Calculated properties

compound & case & functional & remark & result \\
\hline
amorphous InGaZnO4 of low density (5.24 g/cm³) & O atom (bonded to 2 In and 2 Zn; 3.44 Å from the defect) at interstitial H (charge +1; as a hydroxyl; nearest metals Ga at 2.4 Å, Ga at 2.5 Å, Ga at 2.5 Å, Ga at 2.6 Å and Zn at 2.8 Å) & r²SCAN & such values missed their lab check; a learned potential made the glass & ¹⁷O quadrupole coupling constant (C_Q) -2.96 MHz; quadrupolar asymmetry parameter ηQ 0.31 \\
amorphous In-Ga-Zn oxide (In:Ga:Zn = 3:2:1) & O atom (bonded to 2 In, 1 Ga and 1 Zn; to 1 In, 1 Ga and 1 Zn without the defect; 3.71 Å from the defect) at an O vacancy (charge 0; the missing O was bonded to 2 In and 1 Zn; nearest metals In at 1.6 Å, In at 2.3 Å, Ga at 2.8 Å, Zn at 2.9 Å and Ga at 3.4 Å) & LAK on r²SCAN geometries & such values missed their lab check; a learned potential made the glass & ¹⁷O quadrupole coupling constant (C_Q) 3.41 MHz \\